First-principles data

Q: What does HSE06 give for fluorine at an interstitial site paired with aluminum replacing gallium in wurtzite gallium nitride (charge 0, spin 1/2, about Cs symmetry, nucleus: Ga with 4 N at 1.96 to 1.97 Å, 2.56 Å from the atom with the most spin) (remark: this charge is never the stable one; the isotropic part lacks core polarization)?
A: The ⁶⁹Ga A-tensor eigenvalue of least magnitude is -51.0 MHz, the ⁶⁹Ga principal hyperfine coupling constant (second largest in magnitude) is -54.9 MHz and the largest-magnitude principal value of the ⁶⁹Ga hyperfine tensor is -56.1 MHz.

Task: estimate the HSE06 result for a V_N–2H complex near the Al$_{2}$O$_{3}$/GaN(0001) interface (at a depth of 6.2 Å in GaN, measured from interface 2 between its N face (000$\bar{1}$) and Al$_{2}$O$_{3}$) (remark: one site in one model).
Answer: net spin magnetic moment in charge state +2 1 Bohr magnetons and peak single-atom spin from Hirshfeld population analysis, on Ga, in the +2 charge state 0.28 Bohr magnetons

Q: What does a collision-limit estimate on ωB97M(2)//PBE0-D3(BJ) give for the gas-phase reaction InMeCl2 → InMeCl + Cl (remark: not checked against measurements)?
A: The log10(k∞,max/s⁻¹) at 200 °C is -25.8, the log10(k∞,max/s⁻¹) at 300 °C is -18.3 and the log10(k∞,max/s⁻¹) at 400 °C is -13.1.

Q: What does optB86b-vdW on r2SCAN geometries give for vacancy-mediated migration of yttrium in iridium (Fm$\bar{3}$m) (substituting for Ir, as a complex with a vacant Ir site) (remark: the same calculation in r2SCAN missed its lab check on differences between solutes)?
A: The Q with thermal equilibrium vacancies is 3.78 eV and the diffusion activation energy at constant vacancy concentration is 2.03 eV.